Calculated properties

Pb5 S3 Se2 in R3̄m, No. 166; r2SCAN meta-GGA (remark: doubtful); conduction-band effective mass 0.16 mₑ
Ba1 Ca5 Ga2 O2 in I4/mmm, No. 139; r2SCAN meta-GGA; formation energy per atom -1.44 eV per atom
Li1 O1 in P4₂/mnm, No. 136, at 6 GPa; DFT-LDA; static εr 7.8
Ni2PdSn in P4/mmm; DFT (PBEsol); shear modulus (VRH average) 79.26 GPa; E_VRH 208.1 GPa; highest zone-center phonon frequency of the computed cell 259.8 cm-1; Hill-averaged Poisson ratio 0.313; longitudinal sound velocity vl (polycrystalline) 5.271 km s⁻¹; polycrystalline transverse sound velocity 2.751 km s⁻¹
Cd4 Hg1 Se4 Te1 in Imm2, No. 44; AM05 (remark: doubtful: the gap is so narrow that the bands may be crossed or inverted); calculated direct band gap 0.063 eV
rhombohedral BaBiO₃, +2.25% biaxial strain in the (11-20) plane; HSE06 hybrid DFT; average in-plane stress (tensile positive) 3.455 GPa
Br1 Er1 S1 in Pmmn, No. 59; r2SCAN+D3(BJ); formation energy per atom -2.39 eV per atom
Cs1 Li2 S4 Ta1 in I4̄2m, No. 121; PET-MAD-S 1.6 (machine-learned potential); bulk elastic modulus 26 GPa
V4FeNi in P4/mmm; PET-OMat-S (machine-learned potential) (remark: without LO-TO splitting); highest optical phonon frequency at Γ 318 cm-1
MgCd3Te4 in I-42m; PET-MAD-S 1.6 (machine-learned potential); formation energy per atom -0.71 eV per atom
Cl1 H6 I1 O2 in R3m, No. 160; rVV10; shear modulus (VRH average) 6.63 GPa; E_VRH 16.99 GPa; C11 32.17 GPa; C12 14.29 GPa; C13 9.58 GPa; C33 10.36 GPa
LaCoH6 in R-3m, -1.5% biaxial strain in the (0001) plane, other dimensions held; MS2; calculated direct band gap 2.647 eV